hydroxylated monoclinic HfO2(-111), with 2.3 terminal OH and 2.3 bridging OH per nm², bis(ethylcyclopentadienyl)ruthenium adsorbed on a full inhibitor layer of aniline (bound by aniline + OH* → C6H6N* + H2O; 4.6 per nm²), 1.31 nm² cell
functional: r2SCAN+rVV10
nearest-neighbour distance from the molecule's H to inhibitor C: 2.65 Å
height of the precursor's Ru relative to the undisturbed layer's topmost non-H atom: 4.3 Å
adsorbate net charge from Bader analysis: 0.00 e

bare TiN(100), reaction C2H5S* + H2 → C2H6S + H* at a full inhibitor layer of diethyl sulfide (bound by Et2S → C2H5S* + C2H5*; 2.2 per nm²), 1.78 nm² cell, gas at 10 Pa
functional: transition-state theory on optB88-vdW//r2SCAN+rVV10
remark: r2SCAN+rVV10 missed its lab check on layers' densities and losses
E_a(from adsorbed state, 250 °C) in the Arrhenius rate law: 0.53 eV
log10 of the rate constant from the adsorbed state in s⁻¹ at 250 °C: 6.9
log10 k_r (reverse reaction, k_r in s⁻¹) at 250 °C: 12.4
Arrhenius activation energy of the gaseous product's desorption step, 250 °C: 1.15 eV
common logarithm of k_des in s⁻¹ for the volatile product at 250 °C: 6.1
log10 γ (γ = reaction probability per collision) at 250 °C: -14.4

bare W(110), reaction Hf(MeCp)2Me2 → Hf(MeCp)Me2* + MeCp* (Hf(MeCp)2Me2 = dimethylbis(methylcyclopentadienyl)hafnium) at a full inhibitor layer of acetic acid (bound by AcOH → C2H3O2* + ½ H2; 7.4 per nm²), less one molecule per cell,, 1.48 nm² cell
functional: rev-vdW-DF2//r2SCAN+rVV10
remark: not checked against measurements; a surface atom is drawn up, over an unknown barrier; from a constrained structure, not a true saddle; its electronic state is in doubt; the inhibitors move aside, over an unknown barrier
ΔE‡ (from the adsorbed state): 6.88 eV

amorphous SiO2 surface bearing 4.1 OH groups per nm², reaction O-H* + Ru(EtCp)2 → O-Ru(EtCp)* + EtCpH (Ru(EtCp)2 = bis(ethylcyclopentadienyl)ruthenium) at a full inhibitor layer of (dimethylamino)dimethyl(3,3,3-trifluoropropyl)silane (bound by SiMe2(C2H4CF3)(NMe2) + H* → SiC5H10F3* + C2H7N; 2.1 per nm²), less one molecule per cell,, surface cell area 1.45 nm², p = 10 Pa
functional: transition-state theory on rev-vdW-DF2//r2SCAN+rVV10
remark: not checked against measurements; one patch of a glass that a learned potential made; the slab has a lower form; with estimated vibrations
Arrhenius activation energy of the gaseous product's desorption step, 250 °C: 1.25 eV
common logarithm of k_des in s⁻¹ for the volatile product at 250 °C: 8.5

Cu(111) (clean surface), reaction Hf(OiPr)4 → C12H27HfO4* + H* (by C-H scission; Hf(OiPr)4 = tetraisopropoxohafnium) at a full inhibitor layer of butanethiol (bound by BuSH → C4H9S* + ½ H2; 6.1 per nm²), less one molecule per cell,, surface cell area 1.48 nm², p = 10 Pa
functional: transition-state theory on r2SCAN+rVV10
remark: not checked against measurements; a surface atom is drawn up, over an unknown barrier; an unconfirmed saddle; assumes that the H is carried off; with estimated vibrations
log10(r_net / s⁻¹) per site at 150 °C, competing reactions neglected: -15.7
log10(r_net / s⁻¹) per site at 250 °C, competing reactions neglected: -13.4
log10(r_net / s⁻¹) per site at 350 °C, competing reactions neglected: -11.8

Ru(0001) (clean surface), tetrakis(dimethylamido)hafnium adsorbed on a full inhibitor layer of 1-hexene (bound by BuCHCH2 → C6H11* + ½ H2; 4.4 per nm²), 1.57 nm² surface unit cell
functional: rev-vdW-DF2//r2SCAN+rVV10
remark: not checked against measurements
adsorption energy for molecular (undissociated) adsorption, negative if favorable: -0.58 eV